Computed values

Au$_{3}$NbSeTe$_{3}$ (R3m, No. 160) / TPSSh / calculated band gap 1.5 eV
MgZnSe2 (I-42d) / MS2 / hole mass (harmonic mean over directions) 0.419 m_e
PbLaO$_{2}$F (P2$_{1}$/m, No. 11) / r2SCAN meta-GGA / volume 20 Å³ per atom
SrZrP$_{2}$O$_{8}$ (P$\bar{3}$m1, No. 164) / DFT-LDA / lowest optical phonon at the zone centre (negative if imaginary) -58.89 cm⁻¹
W$_{3}$Te$_{5}$S (Cm, No. 8) / MACE-MPA-0 (machine-learned potential) (remark: doubtful: it includes the strain energy of another functional's geometry) / energy of mixing from WS2 and WTe2 in the R3m structure 44.25 meV/atom
GaAl$_{4}$P$_{5}$ (I$\bar{4}$, No. 82), +1% biaxial (110) strain at constant perpendicular cell length / r2SCAN meta-GGA (remark: without LO-TO splitting) / highest zone-center phonon 431 cm⁻¹
VCr3Ru4 (Im-3m) / DFT (PBEsol) / formation energy 0.1 eV per atom
ScZrCuZn (P4mm), on the lattice of ScZrAuZn / PBEsol+SOC / density of states within about 0.2 eV of the Fermi level 1.272 states/eV per atom
Cu$_{3}$Al$_{5}$ (Amm2, No. 38) / HISS / calculated band gap 0.0 eV
InGa2Sb3 (Pmm2) / DFT (PBEsol) / lowest optical phonon at the zone centre (negative if imaginary) 35.72 cm⁻¹ / mean lattice thermal conductivity at 300 K 11.19 W/(m K) / mean lattice thermal conductivity at 300 K with a single isotope of each element 11.28 W/(m K)
RaTe$_{2}$ (C2/c, No. 15) / LAK / hole mass (harmonic mean over directions) 1.150 m_e
HfTaNb (I4mm, No. 107) / DFT (PBEsol) / phonon-limited resistivity at 300 K 41 μΩ cm